## Nb2TaO6 in Pbcn, no. 60
r²SCAN results
calculated band gap Eg: 0.00 eV

## MgK2SiO4 in Pca2_1, no. 29
r²SCAN results
mean atomic volume: 14.6 Å3/atom

## BAsO4 in C222_1, no. 20
r²SCAN results
rigidity modulus: 56.3 GPa
Young modulus: 123 GPa

## InCaB3O7 in Cmme, no. 67
HSE06 results
mean atomic volume: 9.4 Å3/atom